1. Sc2Ni3Rh3 (Pmmm, #47): DFT (r2SCAN) Drude plasma energy ħΩ_p 4.37 eV, root-mean-square Fermi velocity 3.59 ×10⁵ m/s, ρ0 × λ 10.2 ×10⁻¹⁶ Ω m², lowest plasma frequency ωp 3.98 eV, maximum plasma frequency 4.58 eV, ρλ product along the best axis 9.14 ×10⁻¹⁶ Ω m²
2. In6SbO12 (R-3, #148): DFT (r2SCAN) ρλ along the worst axis 129 ×10⁻¹⁶ Ω m², spin polarization of the current -100 %